At the HSE06 level, a boron-site vacancy paired with an oxygen-for-nitrogen substitution ($\mathrm{V_{B}}$–$\mathrm{O_{N}}$) in h-BN (P6$_3$/mmc) (at the measured lattice, charge -1, spin 1/2, about C2v symmetry, nucleus: B with 3 N at 1.39 to 1.47 Å, 1.39 Å from the atom with the most spin, mean of 2 alike) (remark: in a test radical the isotropic part was over 25% off the all-electron value) shows a smallest-magnitude principal value of the ¹¹B hyperfine tensor of -1.75 MHz, an intermediate-magnitude principal value of the ¹¹B hyperfine tensor of -9.83 MHz, a boron-11 HFC principal value (largest in magnitude) of -13.6 MHz and a part of the ¹¹B hyperfine constant a$_{iso}$ due to core-electron spin polarization of 1.69 MHz.